With PBEsol, we obtain for InF3 (space group R-3c) (remark: without LO-TO splitting) a highest-frequency Γ mode without LO–TO splitting of 582 1/cm.

Calculations on TiWO4 (space group Cmmm, #65) (-2.4% biaxial strain in the (001) plane) with CHGNet 0.3.0 (machine-learned potential) (remark: doubtful: it relaxed to a cell whose proportions differ from the given one's by over 8%) yield a ΔE vs. the undeformed cell of 6.826 meV atom⁻¹ and an average in-plane stress (tensile positive) of -4.748 GPa.

Calculations on PbSi5C3Ge3 (space group Pm, #6) with PET-OMat-S (machine-learned potential) yield a formation enthalpy of 0.26 eV atom⁻¹.

With PBEsol, we obtain for CoCu3 (space group Pm-3m, #221) a magnetic moment per atom of 0.31 μ_B/atom.

Calculations on CuInCr4S8 (space group F-43m) with MACE-MPA-0 (machine-learned potential) yield a Hill shear modulus of 36.70 GPa, a Hill-averaged Young's modulus of 95.77 GPa, an elastic stiffness c11 of 123.5 GPa, an elastic stiffness c12 of 60.79 GPa, an elastic stiffness c44 of 40.77 GPa and a polycrystalline Poisson's ratio ν (Hill average) of 0.305.

Calculations on V2OTeI2 (space group P4mm, #99) (at 4 GPa) with rev-vdW-DF2 yield a density of states within about 0.2 eV of the Fermi energy of 0.724 states/eV per atom.

With PBE+D3(BJ), we obtain for Cd2PCl (space group R3m, #160) a formation enthalpy of -0.35 eV atom⁻¹.

With PW91, we obtain for dipotassium disulfide (space group P-62m, #189) a V/N of 31.0 Å³ per atom.

With PBE0, we obtain for BaCaHf2O6 (space group P4/mmm, #123) a calculated E_gap of 5.96 eV.

Calculations on GaPt7 (space group Fm-3m, #225) with WC (remark: doubtful: it includes the strain energy of another functional's geometry) yield a formation enthalpy of -0.23 eV atom⁻¹.

With PBEsol, we obtain for InAlN2 (space group P3m1) a V/N of 12.9 Å³ per atom.

With r2SCAN, we obtain for a freestanding sheet of Sb2AsPS8 a conduction band minimum below the vacuum level of 4.61 eV.

With r²SCAN+D3(BJ), we obtain for VBrCl (space group Cm, #8) a calculated E_gap of 2.25 eV.

Calculations on Al4GaN5 (space group R3m) (-0.8% biaxial strain in the (0001) plane) with PBEsol yield a harmonic average of the effective mass of holes over crystal directions of 0.681 m_e, a ΔE vs. the undeformed cell of 2.171 meV atom⁻¹ and an average in-plane stress (tensile positive) of -3.982 GPa.

Calculations on La2Mn2O3Se2 (space group I4/mmm, #139) (no spin) with PBE yield a density of states within about 0.2 eV of the Fermi energy of 0.925 states/eV per atom.

Calculations on aluminum vanadate (space group Cmmm, #65) with r2SCAN yield a calculated E_gap of 0.49 eV.